Computed values

crystal; space group; system; method; result
Pb₃O₂I₂; #62; -; r2SCAN+rVV10 shifted to the HSE06 gap; "refractive index n_a at 589 nm 2.63; refractive index along the b axis at 589 nm 2.58; n (E ∥ c, λ = 589 nm) 2.58"
ThPbTl₂S₄; #10; -; r2SCAN+rVV10; "per-atom electron population of the occupied Tl(6s) states 1.9; Tl 6s-band center vs. VBM (occupied states) -4.58 eV; per-atom electron population of the occupied Tl(6p) states 0.9; per-atom electron population of the occupied Pb(6s) states 1.9; Pb 6s-band center vs. VBM (occupied states) -6.84 eV; per-atom electron population of the occupied Pb(6p) states 1.5"
Sn₂Sr; #166; -; r²SCAN; "average Sr Bader charge 1.38 e; average Sn Bader charge -0.69 e"
ZnSr₆N; #12; -; r2SCAN+rVV10; "ħω_p 2.10 eV; √⟨v_F²⟩ 3.26 ×10⁵ m/s; ρ_0λ product 39.5 ×10⁻¹⁶ Ω m²; minimum unscreened plasma frequency 1.69 eV; largest principal value of ω_p 2.44 eV; resistivity scaling figure of merit ρλ for the best axis 29.0 ×10⁻¹⁶ Ω m²"
BaIr4In2Sn4; I-42m; -; r²SCAN; "conduction-band density-of-states effective mass 2.0 m₀; effective conduction band density of states (300 K) 7.2e+19 cm⁻³; spacing of the two lowest CBs 0.00 eV; hole effective mass m_h* 0.62 m₀; hole density-of-states effective mass 2.4 m₀; effective DOS N_v (T = 300 K) 9.3e+19 cm⁻³"
Sn₄Co₆La; #187; -; r²SCAN; formation energy per atom 0.0 eV per atom
Zn₃ZrMg₂; #123; -; r²SCAN; "unscreened plasma energy of the conduction electrons 4.67 eV; lowest of the three principal unscreened plasma energies 3.55 eV; lowest volume plasmon energy E_p 14.04 eV; localized surface plasmon resonance quality factor −ε_1/ε_2 at 633 nm 0.27; total solar absorptance of an opaque surface 33 %; daylight transmittance of a 10 nm film 19 %"
Zn₂RaP₂; #139; -; r2SCAN + spin-orbit coupling; "VB split-off energy 0.21 eV; spin splitting ΔE_VB 0.00 meV; VB spin-splitting coefficient α 0.00 eV Å; spin splitting of the conduction band 0.00 meV; spin-splitting coefficient α_CB 0.00 eV Å"
RuSbO4; P21/c; -; r²SCAN; conduction-band effective mass 3.20 m₀
TiHf₂Ca₃As₆; #12; -; r²SCAN; "CIELAB lightness L* 67; CIELAB a* (+ red, − green) 7; color parameter b* 2; CIELAB chroma C* 7"
AuPd₃Yb₂Si₄; #115; -; r²SCAN; "average Yb Bader charge 1.51 e; average Pd Bader charge -0.78 e; average Au Bader charge -1.04 e; average Si Bader charge 0.09 e"
InTl₃At₄; #139; -; r2SCAN+rVV10; "energy above hull (E_hull) 25 meV per atom; mass density 7.47 g/cm³; ΔE_f with SOC -0.380 eV per atom"
Pd₆S; #163; -; r²SCAN; "optical dielectric constant (real part, 633 nm) -5.2; imaginary relative permittivity (2nk) at 633 nm 21"
Pb₂K₂TeS₂; #12; -; r2SCAN+rVV10; formation energy per atom -0.8 eV per atom
CdCaBaSb₂; #36; 121Sb Mössbauer resonance; r2SCAN+rVV10; average isomer shift relative to InSb 0.98 mm/s
Pd₉CaSb₂; #123; -; r²SCAN; density of states at the Fermi level 0.29 per eV per atom